{"compound": "V8Ru", "space_group": "I4/mmm", "system": "Nb substituting for V (next to 2 Ru and 6 V), 1 in 24", "method": "HSE06 hybrid DFT", "remark": "doubtful: the cells may differ in a second way, such as a distortion that only some of them made, so their differences needn't come from the stated change", "electronic density of states near the Fermi level (within about 0.4 eV) [states/eV per atom]": 0.829}
{"compound": "Sr3MgCu3", "space_group": "P21/m", "system": "neutral Sr vacancy (6-fold site), 28-atom cell", "method": "GGA-PBEsol", "electronic density of states near the Fermi level (within about 0.4 eV) [states/eV per atom]": 0.568}
{"compound": "tetragonal AgPdSrGe2", "space_group": "I-4m2", "system": "In_Pd, site fraction 1/5", "method": "HSE06 hybrid DFT", "electronic density of states near the Fermi level (within about 0.4 eV) [states/eV per atom]": 0.325}
{"compound": "1T-HfTe2", "space_group": "P-3m1", "system": "Ru substituting for Hf, 1 in 9", "method": "r2SCAN meta-GGA", "electronic density of states near the Fermi level (within about 0.4 eV) [states/eV per atom]": 0.311}
{"compound": "AlB2-type chromium diboride", "space_group": "P6/mmm", "system": "Al_Cr, doped with 25% aluminum", "method": "GGA-PBEsol", "electronic density of states near the Fermi level (within about 0.4 eV) [states/eV per atom]": 0.513, "spin polarization near EF [%]": 27.84, "net spin magnetic moment per cell [μ_B]": 2.712, "highest spin magnetic moment among all atomic sites [μ_B]": 0.901}
{"compound": "tetragonal Al5IrTi", "space_group": "P4/mmm", "system": "Ru_Ir, site fraction 1/4", "method": "r2SCAN+SOC", "electronic density of states near the Fermi level (within about 0.4 eV) [states/eV per atom]": 0.385}
{"compound": "tetragonal copper chromite", "space_group": "I41/amd", "system": "Ni_Cu, site fraction 1/4", "method": "optPBE-vdW", "remark": "doubtful: the cells may differ in a second way, such as a distortion that only some of them made, so their differences needn't come from the stated change", "electronic density of states near the Fermi level (within about 0.4 eV) [states/eV per atom]": 0.511, "spin polarization near EF [%]": 98.62}
{"compound": "Ga4PSb3", "space_group": "R3m", "system": "Sn substituting for Ga (site 1 of 4), 1 in 16", "method": "r2SCAN+D3(BJ)-ATM", "electronic density of states near the Fermi level (within about 0.4 eV) [states/eV per atom]": 0.143}
{"compound": "hexagonal SnNi2Sb", "space_group": "P-6m2", "method": "r2SCAN meta-GGA", "electronic density of states near the Fermi level (within about 0.4 eV) [states/eV per atom]": 0.468}
{"compound": "monoclinic Pt3YP", "space_group": "Pm", "system": "Y_i^{×}, supercell of 30 atoms", "method": "GAM", "electronic density of states near the Fermi level (within about 0.4 eV) [states/eV per atom]": 0.416}
{"compound": "orthorhombic In5Ag2Ca", "space_group": "Immm", "system": "Cu_Ag, site fraction 1/6", "method": "HSE06 hybrid DFT", "electronic density of states near the Fermi level (within about 0.4 eV) [states/eV per atom]": 0.271}
{"compound": "TaSe2", "space_group": "P-6m2", "system": "Mg substituting for Ta (site 3 of 3), 1 in 16", "method": "r2SCAN+D3(BJ)-ATM+SOC", "electronic density of states near the Fermi level (within about 0.4 eV) [states/eV per atom]": 0.560}
{"compound": "Co3Pd2Ni3", "space_group": "P3m1", "system": "Fe substituting for Ni (site 2 of 3), 16.7% Fe", "method": "DFT-LDA", "electronic density of states near the Fermi level (within about 0.4 eV) [states/eV per atom]": 1.216, "spin polarization near EF [%]": -62.37, "net spin magnetic moment per cell [μ_B]": 17.39, "highest spin magnetic moment among all atomic sites [μ_B]": 2.630}
{"compound": "rhombohedral Mo6BaTe8", "space_group": "R-3", "system": "V_Mo^{×}, supercell of 30 atoms", "method": "HSE06 hybrid DFT", "remark": "doubtful: the average over energy may be far from the value at the Fermi level itself, and can even change the other way", "electronic density of states near the Fermi level (within about 0.4 eV) [states/eV per atom]": 0.272}
{"compound": "cubic GaAgMgCa", "space_group": "F-43m", "method": "GGA-PBEsol", "electronic density of states near the Fermi level (within about 0.4 eV) [states/eV per atom]": 0.439}
{"compound": "trigonal IrTiSi", "space_group": "P31m", "system": "V_Si^{×} (next to 6 Ir and 3 Ti), supercell of 27 atoms", "method": "rev-vdW-DF2", "remark": "doubtful: the average over energy may be far from the value at the Fermi level itself, and can even change the other way", "electronic density of states near the Fermi level (within about 0.4 eV) [states/eV per atom]": 0.644}
{"compound": "hexagonal Al5W", "space_group": "P6322", "system": "Hg_Al (site 1 of 3), site fraction 1/30", "method": "HISS", "electronic density of states near the Fermi level (within about 0.4 eV) [states/eV per atom]": 0.140}
{"compound": "cubic AgNi4Zr", "space_group": "F-43m", "method": "HSE12", "electronic density of states near the Fermi level (within about 0.4 eV) [states/eV per atom]": 0.369}
{"compound": "GaAl2C", "space_group": "P63/mmc", "system": "Cd substituting for Al, 1 in 36", "method": "r2SCAN meta-GGA", "electronic density of states near the Fermi level (within about 0.4 eV) [states/eV per atom]": 0.235}
{"compound": "trigonal SnNbZrS6", "space_group": "P3m1", "system": "Se_S (site 5 of 6), site fraction 1/24", "method": "OFR2", "electronic density of states near the Fermi level (within about 0.4 eV) [states/eV per atom]": 0.274}
{"compound": "tetragonal Ga4NiRh3Ca2", "space_group": "P-4m2", "system": "Ga_Ca^{×}, supercell of 30 atoms", "method": "GGA-PBEsol", "electronic density of states near the Fermi level (within about 0.4 eV) [states/eV per atom]": 0.424}
{"compound": "tetragonal CrCo2S4", "space_group": "P-42m", "method": "vdW-DF-C09", "electronic density of states near the Fermi level (within about 0.4 eV) [states/eV per atom]": 0.852, "highest spin magnetic moment among all atomic sites [μ_B]": 0.002}
{"compound": "tetragonal Ni2CoMgC", "space_group": "P4/mmm", "system": "Co_Ni^{×}, supercell of 30 atoms", "method": "HSE06 hybrid DFT", "electronic density of states near the Fermi level (within about 0.4 eV) [states/eV per atom]": 0.326}
{"compound": "SrCu12", "space_group": "C2/m", "system": "neutral Cu vacancy (14-fold site), 26-atom cell", "method": "GGA-PBEsol", "electronic density of states near the Fermi level (within about 0.4 eV) [states/eV per atom]": 0.324}